InGaS2, sheet
functional: HSE06@PBE
remark: doubtful
ionization energy: 6.71 eV

CdPSe3, nanosheet
functional: r²SCAN
remark: doubtful
ionization energy: 5.91 eV

CoCrCl6, nanosheet
functional: PBEsol
ionization energy: 6.43 eV

W2Se3Te, nanosheet, +1.5% in-plane uniaxial strain perpendicular to the shortest lattice vector
functional: PBE0@PBE
remark: doubtful
ionization energy: 5.74 eV